DFT results

Q: What does optB88-vdW//rev-vdW-DF2 give for SiH4 adsorbed on the Si-terminated NiSi2(111) surface pre-covered by 13.0 Ni nm⁻² (1.15 nm² of surface per periodic cell) (remark: the same calculation in rev-vdW-DF2 missed its lab check on clean surfaces; it binds differently on the clean surface)?
A: The adsorption energy penalty vs. the clean surface (positive = weaker binding) is -1.08 eV.

Q: What does RPBE//rev-vdW-DF2 give for C2H5 adsorbed on Ir(111) precovered with 1.9 hfac per nm² (1.61 nm² cell, hfac: hexafluoroacetylacetonate) (remark: the same calculation in rev-vdW-DF2 missed its lab check on clean surfaces; the clean surface's cell may differ in width)?
A: The adsorption energy penalty vs. the clean surface (positive = weaker binding) is 0.34 eV.

Task: estimate the rev-vdW-DF2 result for Ru(Me-amd)(CO) adsorbed on Ru(10-15) precovered with 11.8 O per nm² (1.35 nm² cell, Me-amd: N,N'-dimethylacetamidinate) (remark: this method missed its lab check on clean surfaces; the search may have missed a lower arrangement of the layer; it binds differently on the clean surface).
Answer: adsorption energy penalty vs. the clean surface (positive = weaker binding) 2.44 eV

Q: What does r2SCAN+rVV10//rev-vdW-DF2 give for RhCl(CO)2 on CH3-precovered Rh(211) (7.5 CH3/nm²) (1.07 nm² of surface per periodic cell) (remark: the same calculation in rev-vdW-DF2 missed its lab check on clean surfaces; the layer rearranges into a higher form than its reference, and a lower one may exist; an adsorbed state may be short-lived; it may split as it lands; the slab's lower magnetic state isn't used)?
A: The adsorption energy penalty vs. the clean surface (positive = weaker binding) is 2.33 eV.

Q: What does r2SCAN+rVV10//rev-vdW-DF2 give for Mo((CH3)3CN)2(N(CH3)2)2 adsorbed on Mo(321) precovered with 9.0 NH per nm² (1.67 nm² cell) (remark: the same calculation in rev-vdW-DF2 missed its lab check on clean surfaces; the layer rearranges into a higher form than its reference, and a lower one may exist; it may split as it lands; an adsorbed state may be short-lived; the search may have missed a lower arrangement of the layer)?
A: The adsorption energy penalty vs. the clean surface (positive = weaker binding) is 2.81 eV.

Task: estimate the r2SCAN+rVV10//rev-vdW-DF2 result for SiHI2 adsorbed on Ni-terminated δ-Ni2Si(100) (axes b < a < c) precovered with 5.7 I per nm² (1.05 nm² cell) (remark: the same calculation in rev-vdW-DF2 missed its lab check on clean surfaces; an adsorbed state may be short-lived).
Answer: adsorption energy penalty vs. the clean surface (positive = weaker binding) 1.76 eV

Q: What does optB88-vdW//rev-vdW-DF2 give for SiHI2 adsorbed on Si-terminated TaSi2(10-12) precovered with 6.5 I per nm² (1.53 nm² cell) (remark: the same calculation in rev-vdW-DF2 missed its lab check on clean surfaces; the surface itself rearranges; the layer rearranges into a higher form than its reference, and a lower one may exist; an adsorbed state may be short-lived; the search may have missed a lower arrangement of the layer)?
A: The adsorption energy penalty vs. the clean surface (positive = weaker binding) is 1.58 eV.

Q: What does rev-vdW-DF2 give for SiH2I2 adsorbate on RuSi(110) in the CsCl structure, terminated by both Ru and Si, carrying 12.3 preadsorbed F per nm² (0.97 nm² of surface per periodic cell) (remark: this method missed its lab check on clean surfaces; the surface itself rearranges; the layer rearranges into a lower form than its reference; an adsorbed state may be short-lived; it may split as it lands; the layer has a lower arrangement that the search missed; may include a further rebuilding of the surface; it binds differently on the clean surface)?
A: The adsorption energy penalty vs. the clean surface (positive = weaker binding) is 1.24 eV.

Task: estimate the rev-vdW-DF2 result for PF3 adsorbed on Si-terminated IrSi(011) (axes b < a < c) precovered with 16.5 Si per nm² (1.57 nm² of surface per periodic cell) (remark: this method missed its lab check on clean surfaces; it binds differently on the clean surface).
Answer: adsorption energy penalty vs. the clean surface (positive = weaker binding) 0.99 eV

Task: estimate the rev-vdW-DF2 result for Sc(N(CH3)2)3 adsorbed on Al/Sc-terminated Al3Sc(111) precovered with 5.4 C2H5 per nm² (2.03 nm² of surface per periodic cell) (remark: this method missed its lab check on clean surfaces; it binds differently on the clean surface).
Answer: adsorption energy penalty vs. the clean surface (positive = weaker binding) 1.80 eV

Q: What does RPBE//rev-vdW-DF2 give for Si2H6 adsorbed on Si-terminated tetragonal MoSi2(112) precovered with 1.8 C6H6 per nm² (1.65 nm² cell) (remark: the same calculation in rev-vdW-DF2 missed its lab check on clean surfaces; the clean surface's cell may differ in width)?
A: The adsorption energy penalty vs. the clean surface (positive = weaker binding) is 0.07 eV.

Q: What does optB88-vdW//rev-vdW-DF2 give for CH3C(CH2)CH3 adsorbed on Si-terminated Mo3Si(110) precovered with 14.8 Si per nm² (1.35 nm² cell) (remark: the same calculation in rev-vdW-DF2 missed its lab check on clean surfaces; the surface itself rearranges; the layer rearranges into a higher form than its reference, and a lower one may exist; an adsorbed state may be short-lived; the layer has a lower arrangement that the search missed; it binds differently on the clean surface)?
A: The adsorption energy penalty vs. the clean surface (positive = weaker binding) is -1.20 eV.

Q: What does rev-vdW-DF2 give for atomic Cl adsorbed on Ni/Si-terminated NiSi(111) precovered with 1.9 dmap per nm² (1.54 nm² cell, dmap: 1-dimethylamino-2-propoxide) (remark: this method missed its lab check on clean surfaces; the layer has a lower arrangement that the search missed; the clean surface's cell may differ in width)?
A: The adsorption energy penalty vs. the clean surface (positive = weaker binding) is -0.01 eV.